[optB88-vdW] AlAuTe2 [I-42d]: lowest zone-center optical phonon frequency (negative if imaginary) = 13.77 cm^-1
[MS-B86bl] PbRhTiLi [F-43m], ε = +1% along [001], all other strain components zero: ΔE vs. the undeformed cell = 0.663 meV atom⁻¹, applied uniaxial stress (σ > 0 for tension) = 1.482 GPa
[AM05] Al2Si2AsP [Cm]: formation enthalpy = -0.25 eV per atom
[hybrid DFT (HSE06)] Au4LaBa [Cmmm]: DOS near EF (about ±0.4 eV) = 0.517 states/eV per atom
[MACE-MPA-0 (machine-learned potential)] Co2Cu2Ti [I4/mmm]: lowest zone-center optical phonon frequency (negative if imaginary) = 134.4 cm^-1
[DFT (r2SCAN)] SnRh2Cr [I4/mmm]: net magnetic moment μ = 0.00 μB per atom
[vdW-DF3-opt2] MnTa [Pm-3m]: DOS near EF (about ±0.2 eV) = 0.274 states/eV per atom, average Fermi velocity = 6.470 10⁵ m/s
[PET-OMat-S (machine-learned potential)] VTaN2 [Cmc2_1]: B0 = 337 GPa
[r²SCAN+rVV10+SOC] InTlRb2Br4 [P2/m]: electron effective mass m* = 0.46 m_0
[GAM] Co3ZrB [Pm-3m]: lowest zone-center optical phonon frequency (negative if imaginary) = 137.1 cm^-1
[DFT (r2SCAN)] La3YPd4O10 [Pm] (remark: doubtful): reciprocal of the direction-averaged inverse hole effective mass = 4.310 m_0
[HSE12] MoZnN2 [P6_3/mmc], (0001) in-plane biaxial strain of -0.5%: calculated electronic band gap = 1.22 eV
[hybrid DFT (HSE06)] SnGe5N8 [F-43m], (001) biaxial strain, ε∥ = +1.6%, ε⊥ = 0: calculated electronic band gap = 2.63 eV
[hybrid DFT (HSE06)] InWTi2 [P4/mmm], uniaxially strained by +1% along [110]: lowest zone-center optical phonon frequency (negative if imaginary) = 118.2 cm^-1
[DFT (r2SCAN)] GaRu2Cr [Fm-3m], same cell size and shape as CrMn2Ga (remark: doubtful): net magnetic moment μ = 0.40 μB per atom
[DFT (r2SCAN)] Al5PSb4 [I-4], (001) in-plane biaxial strain of +1.2%: calculated min. direct gap = 1.966 eV
[optB86b-vdW] Zr4SnC2Se [P-6m2]: formation enthalpy = -1.11 eV per atom
[DFT (PBEsol)] Ga3RuSc3Ge2 [P-62m]: lowest zone-center optical phonon frequency (negative if imaginary) = 109.6 cm^-1, ρph(300 K) in the ab plane = 56.79 uOhm cm, c-axis ρe-ph at 300 K = 36.28 uOhm cm, λe-ph = 0.239, electronic mean free path at T = 300 K = 7.161 nm
[rVV10] VHfS2Te2 [P-6m2]: formation enthalpy = -0.85 eV per atom
[SCAN0] Na2ZnSiS2Se2 [Fmm2], +2.4% biaxial strain in the (010) plane: calculated min. direct gap = 3.434 eV
[hybrid DFT (HSE06)] PtTaZr [P4/nmm]: cell volume per atom = 19.0 Å³/atom
[hybrid DFT (HSE06)] Ga3AlPAsSb2 [Pm]: reciprocal of the direction-averaged inverse hole effective mass = 0.147 m_0, energy of mixing ΔE_mix (reference states: Ga4PAsSb2 and Al4PAsSb2, both in space group Amm2) = 2.118 meV atom⁻¹
[r²SCAN+SOC] Ga2AgRh3 [P2/m]: formation enthalpy = -0.41 eV per atom
[HSEsol] SrPtAl2 [R3m]: calculated electronic band gap = 0.00 eV
[r²SCAN+D3(BJ)] Al2SeSI2 [P-1] (remark: without LO-TO splitting): maximum zone-center phonon frequency (no LO-TO splitting) = 456 cm^-1
[r²SCAN+D3(BJ)-ATM] GaIn5S8 [I-4], ε = +2% along [110], all other strain components zero: DOS near EF (about ±0.4 eV) = 0.250 states/eV per atom, ΔE vs. the undeformed cell = 2.523 meV atom⁻¹, applied uniaxial stress (σ > 0 for tension) = 1.673 GPa
[BEEF-vdW] Mg2GeSiAs4 [I-42m]: cell volume per atom = 25.1 Å³/atom
[PBEsol+D3] Al3GaP2Sb2 [R3m]: formation enthalpy = -0.22 eV per atom
[DFT (r2SCAN)] Sr6SiO8 [Fm-3m]: lowest zone-center optical phonon frequency (negative if imaginary) = 67.52 cm^-1, average ε∞ = 3.372, n∞ (orientational average) = 1.836, refractive index difference ne − no = 0.000
[DFT (PBEsol)] Al3Pd2IrY3 [P-62m] (remark: without LO-TO splitting): maximum zone-center phonon frequency (no LO-TO splitting) = 324 cm^-1
[DFT (r2SCAN)] aluminum phosphide (AlP) [P4_2/mnm], (100) in-plane biaxial strain of +1.5%: ΔE vs. the undeformed cell = 4.087 meV atom⁻¹, average of the two in-plane principal stresses (tension taken as positive) = 2.087 GPa
[rVV10] SnInSe3 [P-31m]: B0 = 30 GPa